Formula, Symmetry, System, Theory, Remark, Result
bare W(110), -, "bis(ethylbenzene)molybdenum adsorbed on a full inhibitor layer of pyridine (bound by pyridine → C5H4N* + ½ H2; 4.7 per nm²), 1.48 nm² cell", transition-state theory on rev-vdW-DF2//r2SCAN+rVV10, not checked against measurements; a structure isn't fully relaxed; with estimated vibrations, log10 k_des (k_des in s⁻¹) for desorption of the intact molecule at 150 °C 12.0
monoclinic ordered Sc₀.₁₂₅Al₀.₈₇₅N, Cm, "interstitial Cl, chemically ordered alloy", r2SCAN with HSE06 band edges, a lower state may be missing; not converged with the cell's size; a charge may not be stable; an unsure finite-size correction; the carriers may be the host's own; the host's gap may be too narrow; the guest may have taken a host atom's site, E(4+/3+) - E_VBM 0.08 eV; E_CBM - E(4+/3+) 5.27 eV
β-Si3N4(0001) with 6.0 NH2 and 6.0 NH per nm², -, "etch step (*N)2(*NH)Si(NH2) + SF4(g) → (*N)2(*NH)SiF + SF3(NH2)(g) (SF4 replacing NH2), 1.50 nm² cell", transition-state theory on RPBE//r2SCAN+rVV10, r2SCAN+rVV10 missed its lab check on barriers, log10 of the reaction rate per free site (s⁻¹) from the gas at 1 Torr and 25 °C -30.1; log10 of the reaction rate per free site (s⁻¹) from the gas at 1 Torr and 250 °C -17.3; log10 of the reaction rate per free site (s⁻¹) from the gas at 1 Torr and 600 °C -10.3
gaseous VMe4, -, name: tetramethylvanadium, binary-encounter-Bethe (BEB) theory on Hartree-Fock orbitals with an ωB97M-V threshold, not checked against measurements; Hartree-Fock's electronic state may differ from DFT's, maximum of the total ionization cross section σ_ion(E) for electron collisions 15.9 Å²; electron energy at which the ionization cross section peaks 74 eV
"hydroxylated monoclinic HfO2(-111), with 2.3 terminal OH and 2.3 bridging OH per nm²", -, "band of the bend of OH bonded to two Hf (the lower in wavenumber of 2 such; 2 modes per cell) at the reacting site before the step OH* + EtSH → SEt* + H2O, 1.3 nm² cell", DFT-PBEsol, such values missed their lab check in r2SCAN+rVV10, harmonic band position averaged over modes with intensities as weights 1015 cm⁻¹
clean TiN(100), -, "S atom (bonded to 3 O and C) of intact adsorbed MeSO3H, adsorbed at a surface density of 0.86 × 10¹⁴ per cm²", PBEsol ΔSCF on r2SCAN+rVV10 geometries, "its lab check passed, but had no case like this; at best metastable, as a reacted form is lower", binding energy Eb of the sulfur 2p3/2 level with respect to the Fermi energy after calibration to one experimental line 169.36 eV
near-interfacial O vacancy in the Al₂O₃/GaAs(001) heterostructure (Ga-terminated substrate), -, "1.1 Å into the amorphous Al2O3 from interface 1, the upper cation-terminated (001) face of GaAs against Al2O3, total charge +1, reaction: H in the O vacancy → the vacancy + H on a nearby anion", r2SCAN + transition-state theory with a kT/h prefactor, one path at one site in one model; not checked against measurements, "order of magnitude, log10(k/s⁻¹), of the forward rate with zero-point vibrational energy correction at 125 °C -3.8; order of magnitude, log10(k/s⁻¹), of the forward rate with zero-point vibrational energy correction at 400 °C 3.2; log10 of the reverse-reaction rate per second with zero-point vibrational energy correction, 125 °C 7.1; log10 of the reverse-reaction rate per second with zero-point vibrational energy correction, 400 °C 9.7"
interstitial H in a non-crystalline In-Ga-Zn mixed oxide (In:Ga:Zn = 1:1:4 by moles of metal), -, "q = -1, H attached to an O that binds Zn at 2.04 Å, 2.04 Å and 2.09 Å, with the second-nearest O 1.59 Å from H", DFT-r2SCAN, a learned potential made the glass; this method's wavenumbers just missed their lab check, harmonic O-H stretching frequency 2951 cm⁻¹; oxygen–hydrogen bond length 1.002 Å; net atomic charge of H from Bader analysis 0.62 e
*C₂H₆ → *C₂H₅ + *H on NbSi₂(10-12) (Si-terminated), -, -, RPBE//rev-vdW-DF2, -, TS energy vs. gas-phase reactant 1.52 eV
an interstitial O2 molecule in amorphous InGaZnO4, -, -, DFT-r2SCAN, "a learned potential made the glass; not checked against measurements, and a related check on crystals missed", standard deviation among sites neighboring voids of the 0/-2 charge-state transition level 0.14 eV; standard deviation among sites neighboring voids of the 0/-1 charge-state transition level 0.32 eV; standard deviation among sites neighboring voids of the -1/-2 charge-state transition level 0.21 eV
the transition state in the aqueous oxidation of the Si-H bond of SiH(SiH3)2-H (a cluster model of silicon) by Cl2, -, "3 further explicit waters, etchant at 1 mol/L, one-step oxidation; at this point: Si-O forms, H-Cl forms, Si-H breaks, Cl-Cl breaks and 2 H transfers", ωB97M-V/SMD//B3LYP-D4, -, WBI of the Si–H bond to the leaving group 0.78; central Si atomic charge (IAO) 0.25 e; leaving H atom charge (IAO) -0.15 e; WBI of the forming Si–O bond 0.06
amorphous indium gallium oxide with an atomic In:Ga ratio of 3:1, -, "In atom (bonded to 7 O; 3.97 Å from the defect) at an O vacancy holding one H (charge +1; as H on metal; the missing O was bonded to 2 In and 1 Ga; nearest metals Ga at 1.8 Å, In at 2.6 Å, In at 2.6 Å, Ga at 2.9 Å and In at 3.6 Å)", HSE06 on r2SCAN geometries, "such values missed their lab check, which had only other elements; a learned potential made the glass", ¹¹⁵In C_Q -122 MHz